Computed values

When AlPS2Te2 (No. 5) is calculated with PBE+D3(BJ), the unit-cell parameter a is 8.375 Å, the lattice constant b is 9.490 Å, the cell parameter along the c axis is 5.993 Å, the D_calc is 3.668 g/cm³, the avg. NN distance r_NN is 2.249 Å and the lattice parameter β (conventional cell) is 134.2 deg.
When rock salt lithium chloride (No. 225) is calculated with HSE06@PBE, the theoretical lowest direct bandgap is 7.881 eV. When it is measured, the band gap is 9.4 eV (NaCl structure).
We ran PBE on L12 NbRu3 (Pm-3m) and found that its incompressibility is 275 GPa.
We ran PBE on NiAs-type manganese selenide ((0001) in-plane biaxial strain of +2%, no out-of-plane cell relaxation) (remark: without LO-TO splitting) and found that its top zone-centre optical mode is 186 cm^-1.
When TaRuNiCo (No. 47) is calculated with PBEsol, the magnetization M is 0.21 μ_B/atom.
We ran PBE on ordered HgSe0.5Te0.5 (No. 115) (at the lattice parameters of Cd2SeTe) (remark: doubtful) and found that its Hill-averaged shear modulus G_H is 10.64 GPa, its VRH-averaged elastic modulus E is 29.48 GPa, its stiffness matrix element C11 is 62.57 GPa, its stiffness matrix element C12 is 27.47 GPa, its stiffness matrix element C13 is 37.91 GPa and its stiffness matrix element C33 is 51.59 GPa.
We ran WC on a 2D form of ZrSSe (remark: doubtful) and found that its valence band maximum below the vacuum level is 5.68 eV.
We ran r2SCAN on Cu3Ag3Sn2 (P4mm) (-3% biaxial strain in the (001) plane) and found that its DOS within ~0.2 eV of E_F is 0.258 states/eV per atom, its energy difference ΔE with respect to the unstrained lattice is 5.804 meV atom⁻¹ and its ⟨σ_∥⟩ (tension positive) is -2.055 GPa.